At the PET-OMAD-S (machine-learned potential) level, TiMoSi (space group Pnma) (remark: without LO-TO splitting) shows a top zone-centre optical mode of 454 cm⁻¹.
According to MACE-MPA-0+D3(BJ) (machine-learned potential), BiIn3Se6 (space group P2_1/m) (remark: without LO-TO splitting) has a top zone-centre optical mode of 208 cm⁻¹.
According to DFT (PBEsol), LaIrSn3 (space group I4mm) (remark: without LO-TO splitting) has a top zone-centre optical mode of 222 cm⁻¹.
At the PET-OMat-S (machine-learned potential) level, CaPtP (space group P213) (remark: without LO-TO splitting) shows a top zone-centre optical mode of 379 cm⁻¹.
At the MACE-MPA-0 (machine-learned potential) level, MgRh2Bi4 (space group R-3m) (remark: without LO-TO splitting) shows a top zone-centre optical mode of 215 cm⁻¹.
At the DFT (PBEsol) level, Mg5Pd4In4 (space group I4/m) (remark: without LO-TO splitting) shows a top zone-centre optical mode of 265 cm⁻¹.
According to DFT (PBEsol), SrHfPd2 (space group P4/mmm) (remark: without LO-TO splitting) has a top zone-centre optical mode of 163 cm⁻¹.
According to DFT (PBEsol), Mg6Ir2Rh (space group P-3m1) (remark: without LO-TO splitting) has a top zone-centre optical mode of 350 cm⁻¹.
According to DFT (PBEsol), ordered Mg0.4Zn0.6S0.2Se0.8 (space group Cm) (remark: without LO-TO splitting) has a top zone-centre optical mode of 337 cm⁻¹.
At the SevenNet-0 (machine-learned potential) level, MgAuBiTe3 (space group P2_1/m) (remark: without LO-TO splitting) shows a top zone-centre optical mode of 216 cm⁻¹.
According to DFT (PBEsol), BaBF5 (space group Pmn2_1) (remark: without LO-TO splitting) has a top zone-centre optical mode of 1151 cm⁻¹.
According to PET-OMat-S (machine-learned potential), La2YNi (space group P4mm) (remark: without LO-TO splitting) has a top zone-centre optical mode of 134 cm⁻¹.
At the EAM (force field) level, Co2PtNi2 (space group R-3m) (remark: without LO-TO splitting) shows a top zone-centre optical mode of 301 cm⁻¹.
At the DFT (PBEsol) level, Sc2ZrO (space group P6_3/mmc) (remark: without LO-TO splitting) shows a top zone-centre optical mode of 400 cm⁻¹.
At the SevenNet-l3i5 (machine-learned potential) level, NaCrF6 (space group Fm-3m) (remark: without LO-TO splitting) shows a top zone-centre optical mode of 609 cm⁻¹.
At the PET-MAD-S 1.6 (machine-learned potential) level, Au3Ag2In (space group Pmmn) (remark: without LO-TO splitting) shows a top zone-centre optical mode of 145 cm⁻¹.
According to MACE-MPA-0 (machine-learned potential), Mg3RhCu2In3 (space group P-62m) (remark: without LO-TO splitting) has a top zone-centre optical mode of 256 cm⁻¹.
According to Stillinger-Weber (force field), ordered ZnS0.25Te0.75 (space group I-42m) (remark: without LO-TO splitting) has a top zone-centre optical mode of 413 cm⁻¹.
At the DFT (PBEsol) level, Hf2NbC3 (space group I4/mmm) (remark: without LO-TO splitting) shows a top zone-centre optical mode of 657 cm⁻¹.
At the PET-OMat-S (machine-learned potential) level, BaTeSe2 (space group C2/c) (remark: without LO-TO splitting) shows a top zone-centre optical mode of 210 cm⁻¹.
At the PET-OMat-S (machine-learned potential) level, ScRuIn (space group I4mm) (remark: without LO-TO splitting) shows a top zone-centre optical mode of 264 cm⁻¹.
At the EAM (force field) level, Pt8Ag (space group P-31m) (remark: without LO-TO splitting) shows a top zone-centre optical mode of 178 cm⁻¹.
At the DFT (PBEsol) level, Ca2CrSbO6 (space group P21/c) (remark: without LO-TO splitting) shows a top zone-centre optical mode of 694 cm⁻¹.
According to DFT (PBEsol), ZrIrCoZn (space group F-43m) (remark: without LO-TO splitting) has a top zone-centre optical mode of 224 cm⁻¹.
At the PET-OMat-S (machine-learned potential) level, BaCuGa3 (space group I4mm) (remark: without LO-TO splitting) shows a top zone-centre optical mode of 163 cm⁻¹.
At the DFT (PBEsol) level, Ba3SiCl2 (space group Immm) (remark: without LO-TO splitting) shows a top zone-centre optical mode of 209 cm⁻¹.
At the PET-MAD-S 1.6 (machine-learned potential) level, ordered Ta2W2.5Mo0.5 (space group P4/mmm) (remark: without LO-TO splitting) shows a top zone-centre optical mode of 222 cm⁻¹.
At the PET-MAD-S 1.6 (machine-learned potential) level, BeCN2 (space group I-4m2) (remark: without LO-TO splitting) shows a top zone-centre optical mode of 2152 cm⁻¹.
According to MACE-MPA-0 (machine-learned potential), LaCuO3 (space group Ama2) (remark: without LO-TO splitting) has a top zone-centre optical mode of 592 cm⁻¹.
According to CHGNet 0.3.0 (machine-learned potential), Ba3MnSb2O6 (space group P-3m1) (remark: without LO-TO splitting) has a top zone-centre optical mode of 478 cm⁻¹.
At the MACE-MPA-0 (machine-learned potential) level, Na6OTe2 (space group P-3m1) (remark: without LO-TO splitting) shows a top zone-centre optical mode of 361 cm⁻¹.
At the rVV10 level, ZrSHBr (space group R3m) (remark: without LO-TO splitting) shows a top zone-centre optical mode of 1210 cm⁻¹.